Q: What does r2SCAN give for the point defect Ir_{Pt} in PtAg3 (Pm-3m, No. 221) (1/8 substitution)?
A: The density of states within about 0.4 eV of the Fermi level is 0.382 states/eV per atom.

Task: estimate the HSE06 result for Zr8N2O3 (C2/m, No. 12).
Answer: density of states within about 0.4 eV of the Fermi level 0.279 states/eV per atom